HSE06+D3(BJ) gives Pt substituting for Ta (site 1 of 2) in 6R-TaS2 (R3m) (1 in 8) a substitutional energy of 3.18 eV.

SCAN+rVV10 gives the Te_I defect (next to 2 Cd) in ordered Cd0.5Zn0.5I2 (P-4m2) (1 in 16) (remark: doubtful: it includes the strain energy of another functional's geometry) a substitutional energy of 1.79 eV.

r2SCAN meta-GGA predicts that the Co_Ni defect in Sr2NiSi3 (Pmm2) (1 in 4) has a substitutional energy of 0.86 eV.

GGA-PBEsol gives Sb substituting for W in WMo2Se2Te4 (P-6m2) (1 in 4) (remark: doubtful: it includes the strain energy of another functional's geometry) a substitutional energy of 2.73 eV.

HSE06 hybrid DFT gives the Mg_In defect (site 5 of 5) in In5SnSb3Te (P1) (1 in 15) (remark: doubtful: it includes the strain energy of another functional's geometry) a substitutional energy of 0.05 eV.

r2SCAN meta-GGA predicts that the Zn_Fe defect in FeRh4Si2 (R-3m) (1 in 4) has a substitutional energy of -0.43 eV.

r2SCAN meta-GGA predicts that Cl substituting for S (next to 1 Hg and 3 Zn) in Cd2HgZn3S6 (P3m1) (1 in 18) (remark: doubtful) has a substitutional energy of 1.02 eV.

r2SCAN+D3(BJ)-ATM gives the Ge_In defect (site 2 of 6) in In6NP4As (P3m1) (1 in 18) (remark: doubtful) a substitutional energy of 1.03 eV.

HSE06 hybrid DFT predicts that the Pd_Nb defect in Nb3Ir (Pm-3n) (1 in 24) (remark: doubtful: it includes the strain energy of another functional's geometry) has a substitutional energy of 0.71 eV.

HSE06 hybrid DFT gives Cl substituting for S (site 3 of 3) in La3CuSiS7 (P63) (1 in 28) a substitutional energy of 1.19 eV.

PET-OMat-S (machine-learned potential) gives Si substituting for Al in LaNiAl (P21/c) (1 in 8) a substitutional energy of -0.57 eV.

GGA-PBEsol predicts that Mn substituting for Ti in Ti2PtCuAl2 (P-6m2) (1 in 16) has a substitutional energy of 0.84 eV.

r2SCAN+SOC gives the Pb_Ag defect (11-fold site) in La2Ag3Cu2 (C2/m) (1 in 12) (remark: doubtful: it includes the strain energy of another functional's geometry) a substitutional energy of -0.32 eV.

r2SCAN+D3(BJ) gives the Te_Sb defect (site 1 of 3) in ordered In0.5Al0.5P0.25Sb0.75 (P1) (1 in 12) a substitutional energy of 0.41 eV.

r2SCAN meta-GGA gives the Ag_Pt defect (4-fold site) in Y2Pt3PdGe4 (C222) (1 in 9) a substitutional energy of 1.39 eV.

GGA-PBEsol gives Al substituting for Hg in CdHgSTe (I212121) (1 in 8) a substitutional energy of -0.76 eV.

r2SCAN meta-GGA predicts that the Pt_Ni defect in CaNi4Ga8 (C2/m) (1 in 8) has a substitutional energy of -0.59 eV.

HSE06 hybrid DFT predicts that Bi substituting for Mn in Cd2MnHgTe4 (Pmm2) (1 in 4) (remark: doubtful: it includes the strain energy of another functional's geometry) has a substitutional energy of 2.75 eV.

r2SCAN meta-GGA predicts that Sn substituting for Co in PtCoO2 (R-3m) (1 in 7) has a substitutional energy of 1.28 eV.

DFT-LDA gives the Ta_Sn defect in Sr2SnO4 (P4_2/ncm) (1 in 4) (remark: doubtful: it includes the strain energy of another functional's geometry) a substitutional energy of -2.56 eV.

GGA-PBEsol gives the Se_S defect (site 2 of 2) in Sc3InS6 (R3) (1 in 24) a substitutional energy of 0.43 eV.

vdW-DF-cx gives the Pt_Bi defect in rhombohedral BiAlO3 (1 in 8) (remark: doubtful: it includes the strain energy of another functional's geometry) a substitutional energy of 4.02 eV.

r2SCAN+rVV10 gives the Ge_Ti defect (site 2 of 5) in ordered Hf0.5Ti2.5N2O3 (Cm) (1 in 15) a substitutional energy of 4.97 eV.

optB86b-vdW gives the Sb_Te defect (site 2 of 2) in ordered AgGaSe0.5Te1.5 (C2) (1 in 12) (remark: doubtful: it includes the strain energy of another functional's geometry) a substitutional energy of 1.02 eV.